Computed values

crystal  case  theory  remark  result
clean Si(100)-p(2×2) surface with asymmetric dimers  surface Si atom (bonded to 3 Si, and to O of the adsorbate; 0.4 Å below the adsorbate-free surface's top heavy atom) beside intact adsorbed CF3COOH, surface concentration Γ = 0.85 nm⁻²  r2SCAN ΔSCF on r2SCAN+rVV10 geometries  at best metastable, as a reacted form is lower  BE(Si 2p3/2) relative to E$_{vac}$ of the surface prior to adsorption (single-line experimental calibration) 104.78 eV; ΔBE(Si 2p3/2) vs. the substrate peak 0.53 eV; initial-state component of the Si 2p3/2 binding energy shift with respect to the substrate line 0.31 eV; final-state (screening) contribution to the Si 2p3/2 binding energy shift from the substrate line 0.22 eV
(101) face of alpha-cristobalite SiO$_{2}$ carrying 4.9 hydroxyls per square nanometre as single silanols  Si atom (in C3H8ClOSi; bonded to O, C and Cl, and to O of the surface) of the adsorbed product of the step O-Si(nPr)Cl2* + H2O → O-Si(nPr)Cl(OH)* + HCl (earlier: Si(nPr)Cl3 binds at O-H and loses Cl as HCl), surface concentration Γ = 0.61 nm⁻²  HSE06 ΔSCF on r2SCAN+rVV10 geometries  its lab check passed, but had no case like this; the product may have lower forms  BE(Si 2p3/2) relative to E$_{vac}$ of the surface prior to adsorption (single-line experimental calibration) 108.05 eV; ΔBE(Si 2p3/2) vs. the substrate peak -0.64 eV
adsorbate-free (111) surface of CoSi$_{2}$ with Si/Co/Si as its top three atomic layers  surface Si atom (bonded to 3 Co and Si, and to N of the adsorbate; 0.1 Å above the adsorbate-free surface's top heavy atom) beside reacted SiH2(NHtBu)2 (split into C8H21N2Si (on Co and Si) and H (on Co and Si)), surface concentration Γ = 0.91 nm⁻²  RPBE ΔSCF on r2SCAN+rVV10 geometries  its lab check passed, but had no case like this; other products may be lower  Fermi-referenced Si 2p3/2 XPS binding energy calibrated to a single measured peak 99.61 eV; ΔBE(Si 2p3/2) vs. the substrate peak 0.11 eV
pristine (010) facet of Pnma NiSi (smallest lattice constant b)  surface Si atom (bonded to 4 Ni and Si, and to C of the adsorbate; 0.2 Å above the adsorbate-free surface's top heavy atom; one of 2 alike) beside intact adsorbed C2H2, surface concentration Γ = 0.89 nm⁻²  RPBE ΔSCF on r2SCAN+rVV10 geometries  its lab check passed, but had no case like this; the thin slab distorts; the surface is metastable, as it has a lower form  Fermi-referenced Si 2p3/2 XPS binding energy calibrated to a single measured peak 99.30 eV; ΔBE(Si 2p3/2) vs. the substrate peak -0.38 eV
bare β-Si3N4(0001)  surface Si atom (bonded to 3 N, and to C of the adsorbate; 0.2 Å below the adsorbate-free surface's top heavy atom) beside intact adsorbed AlMe2Cl, coverage 0.67 per nm²  PBEsol ΔSCF on r2SCAN+rVV10 geometries  its lab check passed, but had no case like this; the surface is metastable, as it has a lower form; at best metastable, as a reacted form is lower  BE(Si 2p3/2) relative to E$_{vac}$ of the surface prior to adsorption (single-line experimental calibration) 106.43 eV; ΔBE(Si 2p3/2) vs. the substrate peak -0.30 eV